tetragonal perovskite barium titanium oxide, Cr interstitial (Crᵢ) | DD-RSH-CAM (remark: the perfect host is probably unstable at 0 K; a lower state may be missing; this method missed its lab check on levels) | PL FWHM (300 K, electron capture, initial charge +3) 0.77 eV
the gas-phase dissociation SO(OH) → SO + OH | B2GP-PLYP-D3(BJ)//ωB97X-D3(BJ) (remark: not checked against measurements) | BDE at 0 K 2.77 eV
SiCl₄ on rutile SnO₂(110) with a fluorinated surface of 4.7 terminal and 4.7 bridging F per nm², coverage 0.78 per nm², intact | r²SCAN+rVV10 (remark: at best metastable, as a reacted form is lower in r2SCAN+rVV10) | shortest nonbonded distance from Cl of the adsorbed species to F of the substrate surface 3.03 Å | largest change in d(Si–Cl) from the free to the adsorbed molecule 0.006 Å
gas-phase DI process e⁻ + ZnCl₂(OH₂) → 2e⁻ + ZnCl₂⁺ + H₂O | PBE0-D3(BJ)//ωB97X-D3(BJ) (remark: not checked against measurements) | thermodynamic threshold (T = 0 K) 11.96 eV
the reaction CH3CH(CH2)CH3* → CH3CH(CH)CH3* + H* on Al-terminated γ-TiAl(110) | rev-vdW-DF2 (remark: this method missed its lab check) | reaction barrier measured from the adsorbed reactant 0.76 eV
gas-phase reaction SiH3F → SiHF + H2 | PBE0-D3(BJ) (remark: the same calculation in ωB97M-V missed its lab check on main-group barriers) | enthalpy barrier at 298 K for one step 262.3 kJ mol⁻¹ | ΔS‡(298 K, 1 bar), single step 17 J/(mol K)
sinoite (disilicon dinitride oxide), O antisite on the N site (ON), charge -2, spin 1/2, about C1 symmetry, nucleus: Si with 2 O at 1.71 to 1.75 Å and 2 N at 1.75 to 1.81 Å, 2.83 Å from the atom with the most spin | r²SCAN on HSE06 geometries (remark: this charge is never the stable one) | spin-up minus spin-down electron count in the atom's Voronoi cell 0.188 electrons
cubic yttrium(III) oxide, substitutional Si on the Y site (SiY), in its lowest form at each charge | DFT (r2SCAN) (remark: not checked against measurements) | Ω_rel for q = -1 with EF at the valence-band maximum -0.7 Å3 | relaxation volume (charge state -1, electron reservoir at the CBM) -5.0 Å3 | minimum dE_f/dε over defect orientations for biaxial tensile strain in the (001) plane, q = -1, EF at the VBM -15 meV/% | largest (most positive) strain derivative of the formation energy among defect orientations, (001) biaxial tension, charge state -1, Fermi level at the valence band maximum 25 meV/% | lowest slope of formation energy vs. tensile strain among defect orientations, uniaxial stress along [110], charge -1, Fermi level at the valence band maximum -65 meV/% | max. dE_f/dε over orientations (uniaxial stress ∥ [110], tensile ε > 0, q = -1, EF = E_VBM) 85 meV/%
SiO₂ on Si₀.₇₅Ge₀.₂₅(110) pseudomorphic to Si, Si dangling bond (backed by three Si, a centre of the Pb family) with added H near the interface, 1.0 Å into the Si0.75Ge0.25 from interface 1 | hybrid DFT (HSE06) (remark: one site in one model; a lower structure may be missing; this method missed its lab check) | ΔE_rxn for passivation at EF = (EC + EV)/2 of Si₀.₇₅Ge₀.₂₅ (molecular H₂ reservoir, negative = exothermic) -1.17 eV
polar Pca2_1 Hf₀.₅Zr₀.₅O₂(111) slab between the (0001) faces of two ruthenium electrodes shorted together, 6 cation planes thick, ordered alloy, at -2% biaxial strain, hcp Ru strained to fit the film, abrupt single-domain model, polarization counted from cubic fluorite | LDA on r²SCAN+rVV10 geometries (remark: not checked against measurements) | through-thickness electric field in the film (positive along P, negative against it) 1.4 MV/cm
monoclinic HfO2 [P21/c], vacancy of O, on the O site with 4 Hf neighbours at a mean 2.20 Å, net spin 1 μB at charge -1 and 2 μB at charge -2 | DD-r²SCAN (remark: the spin is unsure; from an extrapolated curve; such barriers missed their lab check, and real ones can be far lower) | electron capture barrier Eb (classical, CCD, initial charge state q = -1) 0.03 eV | ΔEb for e⁻ capture (Marcus), initial charge state -1 0.03 eV
non-crystalline In–Ga–Zn oxide with [In]:[Ga]:[Zn] = 4:2:3, In atom (bonded to 6 O; 3.94 Å from the defect) at an O vacancy holding two H (charge +2; as one H on metal and a hydroxyl; the missing O was bonded to 3 In; nearest metals In at 2.0 Å, In at 2.2 Å, In at 2.2 Å, Ga at 3.0 Å and Zn at 3.1 Å) | DFT (r2SCAN) (remark: not checked against measurements; a learned potential made the glass; without the cell's charged background, about 0.2 eV higher per unit of positive charge; with the core hole its sign may differ) | initial-state chemical shift of the In 1s binding energy from its mean in the defect-free film -0.40 eV | In 1s BE shift (initial state only, same atom, defective minus pristine) 0.14 eV
tetragonal Hf₀.₅Zr₀.₅O₂ (P42/nmc) doped with nitrogen on 3.12% of the anion sites, charge-balanced by oxygen vacancies on 1.56% of the O sites, stress-free, one quasi-random Hf16Zr16O61N2 cell | r²SCAN+rVV10 | cell volume divided by the number of cation sites 33.24 Å3
free-standing (1̄11) slab of monoclinic (P21/c) HfO₂ with 6 cation layers, bare, doped with 1 Al for Hf and 1 F for O per 44 Å² cell, dopants in the outermost cation layer | one-shot HSE06 on r²SCAN+rVV10 orbitals and geometries (remark: not checked against measurements) | solution energy (taking up corundum and HF and giving off monoclinic HfO2 and H2O) -0.541 eV per Al
non-crystalline In–Ga–Zn oxide with [In]:[Ga]:[Zn] = 3:2:1, O atom (bonded to 1 In, 1 Ga and 1 Zn; 3.60 Å from the defect) at an O vacancy holding one H (charge +1; as H on metal; the missing O was bonded to 2 In and 1 Zn; nearest metals In at 1.9 Å, Zn at 2.3 Å, In at 2.6 Å, Ga at 2.9 Å and Ga at 3.3 Å) | DFT (r2SCAN) (remark: such values missed their lab check; a learned potential made the glass; includes a lasting rearrangement of the glass) | C_Q(¹⁷O) 3.94 MHz | asymmetry parameter of the nuclear quadrupole interaction 0.68
Al(CH₃)Cl₂* → Al(CH₃)Cl* + Cl* on Ru(0001) | harmonic transition-state theory on optB88-vdW//rev-vdW-DF2 (remark: the same calculation in rev-vdW-DF2 missed its lab check on barriers; the path may not begin at the reactant's pose; no saddle, as the path falls straight to the products) | 300 °C reverse rate constant per site at unit coverages, log10(k/s⁻¹) 10.4 | log10 of the probability of reaction per surface impingement from the gas at 300 °C 0.0